freestanding HfO2 membrane with (110) faces and 8 cation layers, derived from the monoclinic P21/c polymorph, biaxial strain ε = -1.5%, bare surfaces / r2SCAN on r2SCAN+rVV10 geometries (remark: not checked against measurements) / surface energy (mean of both faces, relative to the equally strained crystal): 1.73 J/m² / energy relative to the bulk monoclinic (P21/c) phase without strain: 522.7 meV per cation / energy of the equally strained crystal that it was cut from relative to the bulk monoclinic (P21/c) phase without strain: 26.1 meV per cation / magnitude of the difference between its faces' vacuum levels: 0.00 eV